DFT results

When F on O's site next to N on O's site in anatase TiO2 in I41/amd (charge +1, spin 1/2, about Cs symmetry, nucleus: F with 3 Ti at 2.05 to 2.26 Å, part of the defect, 2.54 Å from the atom with the most spin) is calculated with PBEsol on HSE06 geometries (remark: this charge is never the stable one), the site spin magnetisation (Voronoi-cell integration) is 0.003 electrons.
We ran r²SCAN+rVV10 on the reaction O-H* + O-SiH(NMe2)2* → (O)2SiH(NMe2)* + HNMe2 (later ligand exchange; following O-H* + SiH(NMe2)3 → O-SiH(NMe2)2* + HNMe2; the grafted Si is bonded to one O of the surface) on hydroxylated monoclinic HfO2(-111) surface bearing 2.3 terminal OH and 2.3 bridging OH per nm² (A_cell = 1.31 nm²) (remark: not checked against measurements; other bonds change too) and found that its energy of the separated products relative to the initial state is 0.65 eV.
When an O atom (bonded to 1 In and 2 Ga; 2.92 Å from the defect) at an O vacancy holding two H (charge +2; as one H on metal and a hydroxyl; the missing O was bonded to 1 In and 2 Ga; nearest metals Ga at 1.8 Å, In at 2.2 Å, Ga at 2.5 Å, Ga at 3.4 Å and Ga at 3.8 Å) in amorphous In-Ga-Zn oxide (In:Ga:Zn = 2:3:1) is calculated with LAK on r²SCAN geometries (remark: such values missed their lab check; a learned potential made the glass), the ¹⁷O quadrupole coupling constant (C_Q) is 5.57 MHz.
When the reaction SnH3* → SnH2* + H* (decomposition of an adsorbed fragment; the group's H moves to a surface Ge atom that is bonded to its site, and its Sn atom bonds to a surface Ge atom that is bonded to its site) at neighbouring atoms of two dimers in one row (Ge-SnH3 and Ge-H) on otherwise clean Ge(001)-2×1 (2.56 nm² cell) is calculated with rev-vdW-DF2//r²SCAN+rVV10 (remark: not checked against measurements), the E_rxn to the product, at the best site located is -0.24 eV.
We ran r²SCAN ΔSCF on r²SCAN+rVV10 geometries on a C atom (in C3H8N; bonded to 2 H, N and C) of reacted Hf(NEtMe)4 (split into C9H24HfN3 (on Mo and O) and C3H8N (on Mo)) on Mo(110)-(2×1)-O (θ = 1/2, 3-fold hollow sites) (adsorption density 0.55 nm⁻²) (remark: not checked against measurements; other products may be lower) and found that its core-level C 1s binding-energy shift (relative to C bonded to 2 H, N and C in gaseous Hf(NEtMe)4, after adding the adsorbate-free surface's work function) is -0.55 eV, its initial-state part of the C 1s shift (relative to C bonded to 2 H, N and C in gaseous Hf(NEtMe)4, after adding the adsorbate-free surface's work function) is 1.64 eV and its final-state (screening) part of the C 1s shift (relative to C bonded to 2 H, N and C in gaseous Hf(NEtMe)4, after adding the adsorbate-free surface's work function) is -2.19 eV.
We ran HSE06 on the lanthanum-yttrium pair (LaHf–YZr) in ordered Hf0.5Zr0.5O2 in #7 (atomically ordered alloy, global-minimum geometry for each charge state q) (remark: the pair may not be bound; not checked against measurements) and found that its lowest diagonal component of the elastic dipole tensor in its principal axes, for charge state -2 and a Fermi level at the valence band edge (positive if it swells the crystal) is 22.0 eV, its second-largest principal value of the elastic dipole tensor P_ij at q = -2 with the Fermi level at the valence band edge (positive sign for expansion) is 28.9 eV and its elastic dipole tensor, max. principal value (q = -2, E_F at VBM, > 0 for expansion) is 39.1 eV.
We ran PBEsol on the band of the antisymmetric C-H stretch of CH3 bonded to C (4 modes per cell) at the reacting site after the step O-H* + Ru(EtCp)(dmpd) → O-Ru(dmpd)* + EtCpH (dmpd = 2,4-dimethylpentadienyl) on α-cristobalite SiO2(101) with 4.9 single silanols per nm² (1.6 nm² cell) (remark: the product may have lower forms) and found that its bond length averaged over the stretching bonds is 1.103 angstrom.
We ran r²SCAN+rVV10 on a C atom (in a molecule with no bond to the surface; bonded to 3 H and Si; one of 3 alike) of intact adsorbed SiMe3(OMe) on silicon (100) surface (2×1) whose dimers each carry one hydrogen atom and one OH group, with all the groups on the same side of the row (adsorption density 0.85 nm⁻²) (remark: the surface is metastable, as it has a lower form) and found that its interatomic distance between bonded C and H atoms is 1.09 angstrom, its interatomic distance between bonded C and Si atoms is 1.86 angstrom and its z coordinate relative to the highest non-hydrogen atom of the slab without adsorbate is 3.3 angstrom.